DFT results

When Li3Ni3Sn2 in R3m is calculated with DFT (r2SCAN), the average Bader volume per Li atom is 3.3 Å³, the average Bader volume per Ni atom is 17.1 Å³ and the average Bader volume per Sn atom is 24.1 Å³.

When Sr3GaSb3 in Cmce is calculated with r²SCAN+rVV10, the average Bader volume per Sr atom is 21.6 Å³, the average Bader volume per Ga atom is 18.7 Å³ and the average Bader volume per Sb atom is 51.0 Å³.

When Ta4Fe7Ge6 in Im-3m is calculated with DFT (r2SCAN), the average Bader volume per Ta atom is 14.3 Å³, the average Bader volume per Fe atom is 11.8 Å³ and the average Bader volume per Ge atom is 15.8 Å³.

We ran DFT (r2SCAN) on DyNi2Ga3 in P6/mmm and found that its average Bader volume per Dy atom is 16.4 Å³, its average Bader volume per Ni atom is 14.4 Å³ and its average Bader volume per Ga atom is 15.7 Å³.

When Ba3SiO3(PO4)(OH) in C2 is calculated with DFT (r2SCAN), the average Bader volume per Ba atom is 22.9 Å³, the average Bader volume per H atom is 1.4 Å³, the average Bader volume per Si atom is 2.9 Å³, the average Bader volume per P atom is 2.8 Å³ and the average Bader volume per O atom is 15.3 Å³.

We ran DFT (r2SCAN) on ScPdCuIn in F-43m and found that its average Bader volume per Sc atom is 10.8 Å³, its average Bader volume per Pd atom is 21.4 Å³, its average Bader volume per Cu atom is 16.4 Å³ and its average Bader volume per In atom is 18.9 Å³.

When ordered ScIn0.5Al0.5 in Pmmm is calculated with DFT (r2SCAN), the average Bader volume per Sc atom is 13.3 Å³, the average Bader volume per In atom is 30.2 Å³ and the average Bader volume per Al atom is 26.3 Å³.

We ran r²SCAN+rVV10 on Ti2PTe2 in R-3m and found that its average Bader volume per Ti atom is 10.2 Å³, its average Bader volume per P atom is 22.4 Å³ and its average Bader volume per Te atom is 33.9 Å³.

We ran DFT (r2SCAN) on Ca2CuAs2 in C2/m and found that its average Bader volume per Ca atom is 14.4 Å³, its average Bader volume per Cu atom is 18.0 Å³ and its average Bader volume per As atom is 31.8 Å³.

When La2Ag4InAl3 in P-4m2 is calculated with DFT (r2SCAN), the average Bader volume per La atom is 23.8 Å³, the average Bader volume per Ag atom is 26.6 Å³, the average Bader volume per In atom is 23.1 Å³ and the average Bader volume per Al atom is 14.6 Å³.

We ran r²SCAN+U on MnFeF5·2H2O in Imma and found that its average Bader volume per Mn atom is 9.9 Å³, its average Bader volume per Fe atom is 7.2 Å³, its average Bader volume per O atom is 17.9 Å³, its average Bader volume per H atom is 1.9 Å³ and its average Bader volume per F atom is 14.6 Å³.

When Na3YI6 in C2 is calculated with r²SCAN+rVV10, the average Bader volume per Na atom is 10.0 Å³, the average Bader volume per Y atom is 15.9 Å³ and the average Bader volume per I atom is 54.0 Å³.

We ran DFT (r2SCAN) on VW3Mo2 in Cmmm and found that its average Bader volume per V atom is 10.7 Å³, its average Bader volume per W atom is 17.0 Å³ and its average Bader volume per Mo atom is 15.3 Å³.

We ran r²SCAN+rVV10 on Rb3P11 in Pbcn and found that its average Bader volume per Rb atom is 30.0 Å³ and its average Bader volume per P atom is 28.0 Å³.

We ran r²SCAN+U+rVV10 on CsTlMoBr6 in P-31c and found that its average Bader volume per Cs atom is 39.7 Å³, its average Bader volume per Tl atom is 25.4 Å³, its average Bader volume per Mo atom is 15.1 Å³ and its average Bader volume per Br atom is 39.3 Å³.

When Rb3KAu6S5 in P31m is calculated with r²SCAN+rVV10, the average Bader volume per Rb atom is 26.7 Å³, the average Bader volume per K atom is 23.7 Å³, the average Bader volume per Au atom is 29.9 Å³ and the average Bader volume per S atom is 28.1 Å³.

We ran DFT (r2SCAN) on Mn2FeRu in F-43m and found that its average Bader volume per Mn atom is 11.8 Å³, its average Bader volume per Fe atom is 12.1 Å³ and its average Bader volume per Ru atom is 18.8 Å³.

When La3FeBi in R3m is calculated with r²SCAN+rVV10, the average Bader volume per La atom is 25.8 Å³, the average Bader volume per Fe atom is 18.3 Å³ and the average Bader volume per Bi atom is 48.1 Å³.

When Ta6Mo5Pd in Immm is calculated with DFT (r2SCAN), the average Bader volume per Ta atom is 15.3 Å³, the average Bader volume per Mo atom is 17.7 Å³ and the average Bader volume per Pd atom is 19.1 Å³.

We ran DFT (r2SCAN) on Sc6FeCo in I4/mmm and found that its average Bader volume per Sc atom is 18.4 Å³, its average Bader volume per Fe atom is 27.2 Å³ and its average Bader volume per Co atom is 26.7 Å³.

We ran r²SCAN+U on Mn3CrO6 in P1 and found that its average Bader volume per Mn atom is 8.2 Å³, its average Bader volume per Cr atom is 7.6 Å³ and its average Bader volume per O atom is 11.6 Å³.

We ran DFT (r2SCAN) on HP-clinoenstatite magnesium metasilicate and found that its average Bader volume per Mg atom is 4.7 Å³, its average Bader volume per Si atom is 2.8 Å³ and its average Bader volume per O atom is 14.3 Å³.

When RhPd3Cu2 in P4/mmm is calculated with DFT (r2SCAN), the average Bader volume per Rh atom is 14.6 Å³, the average Bader volume per Pd atom is 15.1 Å³ and the average Bader volume per Cu atom is 11.0 Å³.

We ran r²SCAN+U on Sr2LuCrO6 in C2/m and found that its average Bader volume per Sr atom is 16.1 Å³, its average Bader volume per Lu atom is 11.1 Å³, its average Bader volume per Cr atom is 6.2 Å³ and its average Bader volume per O atom is 13.0 Å³.

When CuAgSb in I4/mmm is calculated with DFT (r2SCAN), the average Bader volume per Cu atom is 12.6 Å³, the average Bader volume per Ag atom is 18.9 Å³ and the average Bader volume per Sb atom is 25.1 Å³.

We ran DFT (r2SCAN) on La2Co2Ge in C2/c and found that its average Bader volume per La atom is 22.1 Å³, its average Bader volume per Co atom is 17.3 Å³ and its average Bader volume per Ge atom is 23.7 Å³.

We ran r²SCAN+rVV10 on Sr2Pd2As in C2/m and found that its average Bader volume per Sr atom is 20.3 Å³, its average Bader volume per Pd atom is 29.6 Å³ and its average Bader volume per As atom is 27.1 Å³.

We ran DFT (r2SCAN) on FePd5As in P4/mmm and found that its average Bader volume per Fe atom is 11.1 Å³, its average Bader volume per Pd atom is 16.4 Å³ and its average Bader volume per As atom is 14.3 Å³.

We ran DFT (r2SCAN) on Ni6IrZn5 in Immm and found that its average Bader volume per Ni atom is 11.5 Å³, its average Bader volume per Ir atom is 17.1 Å³ and its average Bader volume per Zn atom is 11.0 Å³.

We ran DFT (r2SCAN) on Ca3PdPt in P2_1/c and found that its average Bader volume per Ca atom is 16.1 Å³, its average Bader volume per Pd atom is 42.5 Å³ and its average Bader volume per Pt atom is 40.4 Å³.

We ran r²SCAN+rVV10 on TaMoTe4 in Pmn2_1 and found that its average Bader volume per Ta atom is 15.1 Å³, its average Bader volume per Mo atom is 16.2 Å³ and its average Bader volume per Te atom is 31.3 Å³.

We ran DFT (r2SCAN) on ZrNiPtAl in F-43m and found that its average Bader volume per Zr atom is 12.4 Å³, its average Bader volume per Ni atom is 15.6 Å³, its average Bader volume per Pt atom is 25.7 Å³ and its average Bader volume per Al atom is 8.4 Å³.